Crystal, Symmetry, System, Functional, Remark, Result
Mn2Ge, #194, at 300 K, r²SCAN, "metallic, and in good metals electrons carry most of the heat; the lattice part leaves out scattering by electrons, so may be too high", a-axis phonon thermal conductivity κ_ph 3.7 W/m-K; κ_L along b 3.7 W/m-K; κ_ph ∥ c 6.5 W/m-K
CaMgNiF6, #163, at 600 K, r2SCAN+U, -, κ_lat 3.7 W/m-K; phonon thermal conductivity of the isotopically pure crystal 3.7 W/m-K; κ_lat (grain size 100 nm) 3.1 W/m-K; lattice thermal diffusivity α_L 1.2 mm²/s; C_V per unit volume 3.14 MJ/(m³ K); heat-capacity-weighted anharmonic phonon linewidth as a percentage of frequency 4.0
LiNbO3-type PbZnO3, -, at 600 K, r²SCAN, -, κ_lat 2.7 W/m-K; phonon thermal conductivity of the isotopically pure crystal 2.7 W/m-K; κ_lat (grain size 100 nm) 2.2 W/m-K; lattice thermal diffusivity α_L 0.85 mm²/s; C_V per unit volume 3.22 MJ/(m³ K); heat-capacity-weighted anharmonic phonon linewidth as a percentage of frequency 6.8
SrLa2HfO6, #146, at 600 K, r²SCAN, -, κ_lat 2.4 W/m-K; phonon thermal conductivity of the isotopically pure crystal 2.4 W/m-K; κ_lat (grain size 100 nm) 1.9 W/m-K; lattice thermal diffusivity α_L 0.99 mm²/s; C_V per unit volume 2.48 MJ/(m³ K); heat-capacity-weighted anharmonic phonon linewidth as a percentage of frequency 6.6
Y3AuO6, #2, at 300 K, r²SCAN, -, κ_lat 9.3 W/m-K; phonon thermal conductivity of the isotopically pure crystal 9.3 W/m-K; κ_lat (grain size 100 nm) 5.0 W/m-K; lattice thermal diffusivity α_L 3.8 mm²/s; C_V per unit volume 2.44 MJ/(m³ K); heat-capacity-weighted anharmonic phonon linewidth as a percentage of frequency 2.2
Cu2CdSiTe2Se2, #42, at 600 K, r2SCAN+rVV10, -, κ_lat 1.5 W/m-K; phonon thermal conductivity of the isotopically pure crystal 1.5 W/m-K; κ_lat (grain size 100 nm) 0.99 W/m-K; lattice thermal diffusivity α_L 0.90 mm²/s; C_V per unit volume 1.65 MJ/(m³ K); heat-capacity-weighted anharmonic phonon linewidth as a percentage of frequency 7.0
LiFeP2O7, #4, at 300 K, r2SCAN+U, -, κ_lat 4.0 W/m-K; phonon thermal conductivity of the isotopically pure crystal 4.0 W/m-K; κ_lat (grain size 100 nm) 2.7 W/m-K; lattice thermal diffusivity α_L 1.7 mm²/s; C_V per unit volume 2.27 MJ/(m³ K); heat-capacity-weighted anharmonic phonon linewidth as a percentage of frequency 2.0
NiCN2, #194, at 300 K, r²SCAN, -, κ_lat 17 W/m-K; phonon thermal conductivity of the isotopically pure crystal 17 W/m-K; κ_lat (grain size 100 nm) 11 W/m-K; lattice thermal diffusivity α_L 6.1 mm²/s; C_V per unit volume 2.79 MJ/(m³ K); heat-capacity-weighted anharmonic phonon linewidth as a percentage of frequency 1.7